First-principles data

Task: estimate the r2SCAN+D3(BJ) result for LiBaBi [P-62m] (remark: doubtful: it includes the strain energy of another functional's geometry).
Answer: E_f -0.98 eV/atom